HSE06 + Boltzmann transport with a constant mean free path run on Li₈Pb₃ (R-3m, #166), r2SCAN structure (remark: the same calculation in r2SCAN missed its lab check; so anisotropic that a polycrystal's value can lie far from the mean) finished: Hall carrier concentration nH at 295 K (from the magnitude of the mean RH) = 7.37 ×10²² cm⁻³, Hall mobility per nm of mean free path at 295 K = 0.339 cm² V⁻¹ s⁻¹
transition-state theory on rev-vdW-DF2//r²SCAN+rVV10 run on bare W(110) surface, MoCl5 adsorbed on a full inhibitor layer of benzotriazole (bound by benzotriazole → C6H5N3*; 2.0 per nm²), 1.48 nm² cell (remark: not checked against measurements; with estimated vibrations) finished: Arrhenius activation energy Ea,des for desorption of the intact molecule, T = 400 °C = 1.69 eV, log10 of the rate constant for non-dissociative desorption in s⁻¹ at 250 °C = 2.4, log10 of the rate constant for non-dissociative desorption in s⁻¹ at 400 °C = 6.0, log10 of the rate constant for non-dissociative desorption in s⁻¹ at 550 °C = 8.3
RPBE//rev-vdW-DF2 run on TiF adsorbate on Al-terminated γ-TiAl (110) (remark: the same calculation in rev-vdW-DF2 missed its lab check; may include the slab's own magnetism) finished: reaction energy of formation from solid titanium, gaseous HF and gaseous H₂ = -1.65 eV
r²SCAN+rVV10 run on HfO₂ in non-crystalline form, reaction Hf-O + H2 → Hf-H + H-O of one molecule with one Hf-O bond, at one 1.92 Å bond picked for a low transition state, with the attacked Hf bonded to 7 O, and the leaving O to 2 Hf at an angle of 113° to the bond (remark: barely checked against measurements; a learned potential made the glass; other bonds change too; probably about 0.2 eV too low, to judge by coupled cluster on molecules; the search is unsure in glasses with a metal; the attacked bond doesn't fully break; a higher saddle may lie on the way) finished: TS energy (relative to the isolated molecule and bare glass) = 0.60 eV, energy barrier relative to the most stable pre-reaction complex at the bond = 0.65 eV
r²SCAN+rVV10 run on cubic rocksalt (B1) AlN with 4.17% lutetium substitution on the cation sublattice, stress-free, one quasi-random Al46Lu2N48 cell finished: cell volume divided by the number of cation sites = 16.91 Å^3
DD-PBE0 on r²SCAN+rVV10 geometries run on TiO₂ in the rutile structure with Al on 2 of the Ti sites and Cl on 2 of the O sites in 8 formula units, lowest arrangement found, stress-free, space group Cm (remark: not checked against measurements) finished: computed band gap = 3.90 eV
HSE06 hybrid DFT run on silicon vacancy (V_Si) near the interface of SiO₂ with (001)-oriented Si₀.₇₅Ge₀.₂₅ coherently strained to silicon, 0.6 Å into the Si0.75Ge0.25 from interface 2, at a site bonded to 2 O + 2 Si (remark: one site in one model; shallow levels aren't counted; includes a wider rearrangement of the stack) finished: stable charge state for EF from EV to EC in Si₀.₇₅Ge₀.₂₅ = 0.00 e
r2SCAN meta-GGA run on CsCl-type PdBe (remark: the lattice has imaginary phonons at 295 K in one or more functionals) finished: lattice parameter a = 2.8129 Å; vs expt.: a = 2.819 Å (cubic)
r2SCAN meta-GGA run on Zn (zinc) (P6₃/mmc, #194), embedded four-layer slab with cubic stacking on (0001), both faces together (remark: not checked against measurements) finished: planar fault energy = 265 mJ/m², unrelaxed fault energy = 275 mJ/m²
transition-state theory on r²SCAN+rVV10 run on bare Ru(0001) surface, reaction [C4H9S]* + Ru(EtCp)(NC4H4) → EtCp* + [C4H9S]Ru(NC4H4) (Ru(EtCp)(NC4H4) = (ethylcyclopentadienyl)(pyrrolyl)ruthenium) at a full inhibitor layer of butanethiol (bound by BuSH → C4H9S* + ½ H2; 5.7 per nm²), 1.57 nm² cell, gas at 10 Pa (remark: not checked against measurements; a structure isn't fully relaxed; an inhibitor lifts off the surface, over an unknown barrier; from a constrained structure, not a true saddle; its electronic state is in doubt; the final products' energy is unknown; with estimated vibrations) finished: log₁₀ of the net reaction rate per surface site (s⁻¹) at 150 °C, side reactions ignored = -65.6, log₁₀ of the net reaction rate per surface site (s⁻¹) at 250 °C, side reactions ignored = -53.3, log₁₀ of the net reaction rate per surface site (s⁻¹) at 350 °C, side reactions ignored = -44.9
LAK on r²SCAN geometries run on am-InGaZnO₄, O atom (bonded to 2 In and 2 Zn; 2.99 Å from the defect) at an O vacancy holding one H (charge -1; as H on metal; the missing O was bonded to 2 Ga and 1 Zn; nearest metals In at 2.0 Å, In at 2.1 Å, In at 2.4 Å, Ga at 2.8 Å and Ga at 3.5 Å) (remark: such values missed their lab check; a learned potential made the glass; it may ionize in a larger cell; metals trap two of the electrons, and in HSE06 such forms are almost never as stable as charge +1) finished: ¹⁷O quadrupole coupling constant (C_Q) = -3.35 MHz
r²SCAN + T-matrix run on diamond (carbon), Alᵢ center, charge -1 (remark: not checked against measurements) finished: resonance frequency for phonon scattering = 9.9 THz
RPBE + defect scattering theory run on Ag (elemental silver) (Fm-3m, #225), Co_Ag center (remark: the functionals differ widely) finished: dilute-limit defect resistivity per at.% = 1.50 μΩ cm per at.%
r²SCAN+rVV10 run on pristine Cu(111), surface Cu atom (bonded to 9 Cu, and to Mo of the adsorbate; 0.2 Å below the adsorbate-free surface's top heavy atom) beside the adsorbed product of the step MoCl5 → MoCl4* + Cl*, coverage 1.14 per nm² (remark: the product may have lower forms) finished: shortest Cu–Cu bond = 2.37 Å, max. Cu-Cu bond distance = 2.57 Å, copper–molybdenum bond distance to the adsorbate = 2.45 Å
PBEsol on r²SCAN+rVV10 geometries run on wurtzite Al₀.₆₇Sc₀.₃₃N(0001) thin film sandwiched between TiN(001) electrodes under short-circuit conditions, 8 cation planes thick, ordered alloy with zigzag chains of the rarer cation, rock-salt TiN strained to fit the film, abrupt single-domain model (remark: not checked against measurements; the electrode is strained by up to 5.6%; a band edge is near the Fermi level in r2SCAN+rVV10, so carriers may spill into the film) finished: out-of-plane electric field in the film (negative when opposite to the polarization) = -5.4 MV/cm
ωB97M-V/SMD//B3LYP-D4 run on fourth transition state in the aqueous cleavage of the Si-O bond of Si(OH)3-OSiH3 (a cluster model of SiO2) by water, 3 further explicit waters, in pure water, associative path; at this point: Si-O breaks finished: Wiberg index of the scissile Si–O bond to the leaving group = 0.20, IAO charge on the central Si atom = 1.91 e, q_IAO(leaving O) = -0.87 e